Compound; Space group; Case; Method; Remark; Result
rhombohedral Re6Se7I4; #161; v_Re, site 18b at 0.16 0.02 0.57; r²SCAN+rVV10 with HSE06 band edges; further charges may be stable; "number of unpaired electrons in the +1 charge state 0.00; number of unpaired electrons in the 0 charge state 1; number of unpaired electrons in the -1 charge state 0.00; number of unpaired electrons in the -2 charge state 1; number of unpaired electrons in the -3 charge state 0.00"
triclinic CaSi2B2O8(1-10) surface; #2; top layer 2 B, then CaO4; DFT-r2SCAN; -; outward relaxation of surface B atoms relative to the slab center -0.23 Å
monoclinic Li2O2(110) surface; #12; top layer Li, then O, from the bulk band edges; DFT-r2SCAN; -; electron affinity χ 1.19 eV
rhombohedral La3ScO6(21-34) surface; #148; top layer LaO, then LaO and O; DFT-r2SCAN; -; "outward relaxation of surface O atoms relative to the slab center -0.17 Å; outward relaxation of surface La atoms relative to the slab center -0.24 Å"
tetragonal LaMnC; #129; -; r²SCAN+rVV10; -; "monolayer thickness between outermost atomic centers 5.14 Å; single-layer strain on separation from the parent crystal -0.7 %; bulk interlayer spacing 8.95 Å; closest interlayer contact distance 4.47 Å"
monoclinic SrSeO4; #14; Na_Sr; DFT-HSE06; -; "(+/-) thermodynamic transition level above the valence band edge 1.06 eV; (+/-) thermodynamic transition level below the conduction band edge 4.91 eV"
tetragonal BeZnSi2P4; #82; v_P; r²SCAN with HSE06 band edges; -; "number of unpaired electrons in the +1 charge state 0.00; number of unpaired electrons in the 0 charge state 1; number of unpaired electrons in the -1 charge state 0.00"
orthorhombic TlAgTe; #62; Sr_Ag, in the growth that favours it most; r²SCAN+rVV10 with HSE06 band edges; -; "energy of formation for net charge +1 with the electron chemical potential at the VBM 0.95 eV; energy of formation for net charge 0 with the electron chemical potential at the VBM 2.03 eV"